When the gas-phase protolysis AlH(CH3)2 + CH3SH → AlH(CH3S)(CH3) + CH4 is calculated with ωB97M-V//ωB97X-D3(BJ), the reaction enthalpy at 298 K is -111.5 kJ/mol, the Gibbs energy of reaction at 100 °C and 1 bar is -99.5 kJ/mol, the Gibbs energy of reaction at 200 °C and 1 bar is -96.1 kJ/mol, the Gibbs energy of reaction at 300 °C and 1 bar is -92.5 kJ/mol and the Gibbs energy of reaction at 400 °C and 1 bar is -88.8 kJ/mol. When Nb(OH)3Cl2 + H2O → Nb(OH)4Cl + HCl (gas-phase protonolysis) is calculated with r2SCAN-D4//ωB97X-D3(BJ) (remark: the same calculation in ωB97M-V missed its lab check on transition metals' reaction enthalpies), the reaction enthalpy at 298 K is 12.9 kJ/mol. We ran r2SCAN-D4//ωB97X-D3(BJ) on NbF4I + HI → NbF3I2 + HF (gas-phase protonolysis) (remark: the same calculation in ωB97M-V missed its lab check on transition metals' reaction enthalpies) and found that its reaction enthalpy at 298 K is 42.8 kJ/mol. When In(CH3)3 + PH3 → In(CH3)2(PH2) + CH4 (gas-phase protonolysis) is calculated with ωB97M-V//ωB97X-D3(BJ), the reaction enthalpy at 298 K is -75.7 kJ/mol, the Gibbs energy of reaction at 100 °C and 1 bar is -72.2 kJ/mol, the Gibbs energy of reaction at 200 °C and 1 bar is -71.4 kJ/mol, the Gibbs energy of reaction at 300 °C and 1 bar is -70.6 kJ/mol and the Gibbs energy of reaction at 400 °C and 1 bar is -69.8 kJ/mol.